Calculated properties

Calculations on Ti2PdCu3 (C2/c) with DFT (r2SCAN) yield a quadrupole coupling size (Pd) of 87.5 MHz and a highest NQR line (Pd) of 26.2 MHz.
With DFT (r2SCAN), we obtain for Cs3PuNb2O8 (P-3m1) a nearest neighbours (Nb–O) of 1.79 Å, a nearest neighbours (Pu–O) of 2.37 Å and a nearest neighbours (Cs–O) of 2.84 Å.
With DFT (r2SCAN), we obtain for InSn5 (P-1) an electrons per atom (filled shells, Sn 5p) of 2.4 and a band centre from the Fermi level (filled shells, Sn 5p) of -3.14 eV.
Calculations on CsKCa2Bi2 (P4mm) with r2SCAN+rVV10 shifted to the HSE06 gap yield a refractive index at 589 nm (across c) of 3.26 and a refractive index at 589 nm (along c) of 3.43.
With DFT (r2SCAN), we obtain for AlTc3O12 (R3c) a hole mass (in the ab plane) of 8.0 m_e and a hole mass (along c) of 12 m_e.
With DFT (r2SCAN), we obtain for Rb2Li2PuO6 (R-3m) a field gradient Vzz (Rb) of 1.79 ×10²¹ V/m², a field gradient's asymmetry (Rb) of 0.00, a quadrupole coupling size (Rb) of 5.77 MHz, a highest NQR line (Rb) of 2.88 MHz, a field gradient Vzz (Li) of 0.42 ×10²¹ V/m² and a field gradient's asymmetry (Li) of 0.00.
Calculations on CsPtO3 (P6_3/mmc) with DFT (r2SCAN) yield a net moment of 0.00 μB/atom.
With DFT (r2SCAN), we obtain for BaLaMg6 (Amm2) a volume of 30.1 Å³/atom.
With DFT (r2SCAN), we obtain for Bi6IrO12 (R-3) a bulk over shear modulus of 2.89, a longitudinal sound speed of 3.44 km/s, a transverse sound speed of 1.67 km/s, a mean sound speed of 1.88 km/s, a Debye temperature of 226 K and a minimum lattice thermal conductivity of 0.62 W/(m K).
Calculations on Ba5Nb5O14 (P2/m) with DFT (r2SCAN) yield a shear modulus of 89.9 GPa, a Young's modulus of 227 GPa, a Poisson ratio of 0.26, a density of 6.63 g/cm³, a hydrostatic bulk modulus of 155 GPa and a universal anisotropy index of 0.25.
With DFT (r2SCAN), we obtain for Ce2WMoN6 (P2_1/c) a states at the Fermi level per eV per atom of its element (Ce 5d) of 0.074, a states at the Fermi level per eV per atom of its element (Ce 4f) of 1.58, a states at the Fermi level per eV per atom of its element (W 5d) of 0.52, a states at the Fermi level per eV per atom of its element (Mo 4d) of 0.96 and a states at the Fermi level per eV per atom of its element (N 2p) of 0.11.
With DFT (r2SCAN), we obtain for Sc3InO (Pm-3m) a bulk modulus of 106 GPa.